First-principles data

r2SCAN+U shifted to the HSE06 gap predicts that W₃VK₂O₁₂ (#12) has a refractive index extrapolated to infinite wavelength of 2.16, a high-frequency relative permittivity of 4.66, a RI at 589 nm of 2.26, a long-wavelength refractive-index anisotropy of 0.146, a Δn at 589 nm of 0.180 and a lowest photon energy with direct absorption coefficient α_dir ≥ 1 μm⁻¹ of 2.49 eV.